Simulation summary

TM run on Al₃B₂N₄P in Imm2 (remark: doubtful: it includes the strain energy of another functional's geometry) finished: formation energy = -0.82 eV/atom
PBEsol run on TaW₅Au₂ in P4̄m2 finished: formation energy = 0.23 eV/atom